[SevenNet-l3i5 (machine-learned potential)] Ba2PCl (space group R-3m), +3% biaxial strain in the (10-10) plane, other dimensions held: energy difference ΔE with respect to the unstrained lattice = 11.37 meV atom⁻¹, mean in-plane stress σ∥ (positive = tensile) = 1.487 GPa
[DFT (PBE)] LaYNb2O8 (space group C2), +1.12% shear strain between [001] and [010]: energy difference ΔE with respect to the unstrained lattice = 0.158 meV atom⁻¹, shear stress τ = 0.331 GPa
[DFT (PBE)] In3P2As (space group C222), +1.5% uniaxial strain along [010], other dimensions held: energy difference ΔE with respect to the unstrained lattice = 1.504 meV atom⁻¹, uniaxial stress (+ tensile, − compressive) = 1.119 GPa
[DFT-LDA] Zr2TiSnS8 (space group C2/m), +2.4% biaxial strain in the (100) plane: energy difference ΔE with respect to the unstrained lattice = 5.271 meV atom⁻¹, mean in-plane stress σ∥ (positive = tensile) = 1.610 GPa
[SevenNet-0 (machine-learned potential)] WTe2, sheet, -1.5% biaxial strain in its plane: energy difference ΔE with respect to the unstrained lattice = 5.760 meV atom⁻¹, mean in-plane 2D stress (positive = tensile) = -1.736 N/m
[revPBE] ordered Zn0.5Hg0.5S0.5Se0.5 (space group Pmm2), +3% biaxial strain in the (001) plane, other dimensions held: energy difference ΔE with respect to the unstrained lattice = 13.84 meV atom⁻¹, mean in-plane stress σ∥ (positive = tensile) = 2.735 GPa
[MACE-MPA-0 (machine-learned potential)] ordered Sr0.5Ca0.5S0.5Te0.5 (space group R3m), +1% uniaxial strain along [0001]: energy difference ΔE with respect to the unstrained lattice = 0.495 meV atom⁻¹, uniaxial stress (+ tensile, − compressive) = 0.527 GPa
[SevenNet-l3i5+D3(BJ) (machine-learned potential)] Al3P2As (space group P3m1), +0.5% uniaxial strain along [0001]: energy difference ΔE with respect to the unstrained lattice = 0.216 meV atom⁻¹, uniaxial stress (+ tensile, − compressive) = 0.661 GPa